DFT results

MgCu2Se2 (P-3m1, #164) by DFT-r2SCAN → shear modulus G 34.1 GPa, Young's modulus of elasticity 89 GPa
Nb4O5 (I4/m, #87) by DFT-r2SCAN → magnetic moment per atom 0.00 Bohr magnetons per atom